Compound & Case & Functional & Remark & Result \\
\hline
slab model of the antipolar orthorhombic Pbca Hf$_{0.5}$Zr$_{0.5}$O$_2$ (100) surface (free-standing, 6 cation layers) & indexed on a 10.0 × 5.2 × 5.1 Å cell, Hf and Zr in alternate planes, with 1 HCl taken up on each face per 27 Å² cell & HSE06 on r2SCAN+rVV10 geometries & not checked against measurements; sensitive to the arrangement of H & absolute vacuum-level difference between the two surfaces 0.00 eV \\
(2×1)-reconstructed Si(001) with all other surface sites left bare & band of the twist of SiH2 bonded to two Ge (one mode per cell) at the reacting site before the step SiH2* → SiH* + H* (bridging neighbouring atoms of two dimers in one row (Ge and Ge)), 2.4 nm² cell & DFT (PBEsol) & not checked against measurements & absolute IR intensity A per cell (E-field perpendicular to the surface) 0.0 km/mol \\
amorphous GaZnO_x (Ga/Zn = 1/5) & Zn atom (bonded to 4 O; 3.49 Å from the defect) at an O vacancy holding two H (charge +2; as one H on metal and a hydroxyl; the missing O was bonded to 4 Zn; nearest metals Zn at 1.9 Å, Zn at 2.0 Å, Zn at 2.4 Å, Zn at 2.7 Å and Zn at 3.5 Å) & r2SCAN meta-GGA & not checked against measurements; a learned potential made the glass; without the cell's charged background, about 0.2 eV higher per unit of positive charge; with the core hole its sign may differ & Zn 1s XPS binding energy shift (initial-state approximation) referenced to the mean of all Zn sites in the defect-free film -0.27 eV; ΔE$_B$(Zn 1s, initial state) with respect to the same site in the defect-free cell 0.09 eV \\
amorphous GaZnO_x (Ga/Zn = 2/1) & O atom (bonded to 3 Ga; 3.11 Å from the defect) at an O vacancy (charge 0; the missing O was bonded to 2 Ga and 2 Zn; nearest metals Zn at 2.1 Å, Ga at 2.2 Å, Ga at 2.2 Å, Zn at 2.3 Å and Ga at 3.5 Å) & r2SCAN meta-GGA & not checked against measurements; a learned potential made the glass; with the core hole its sign may differ & O 1s XPS binding energy shift (initial-state approximation) referenced to the mean of all O sites in the defect-free film -0.41 eV; ΔE$_B$(O 1s, initial state) with respect to the same site in the defect-free cell 0.11 eV \\